DFT results

[r2SCAN+D4] orthorhombic InAlPSb (Pmm2): formation energy = -0.33 eV per atom
[PET-OMat-S (machine-learned potential)] orthorhombic PtAl (Pmmn) (remark: without LO-TO splitting): highest zone-center phonon frequency = 325 cm⁻¹
[rigid-ion Morse (force field)] trigonal Ba3TiSn2O9 (P-3m1): volume = 13.6 Å³ per atom
[HISS] cubic RuGaGe (F-43m): volume = 16.3 Å³ per atom